Crystal	Space group	Method	Result
Ir$_2$ZrY$_4$Si	I4/mcm, no. 140	DFT (PBEsol)	formation energy -0.68 eV per atom
AuMg$_2$ (11-21)	P6$_2$22, no. 180	r2SCAN meta-GGA	surface energy 0.76 J/m²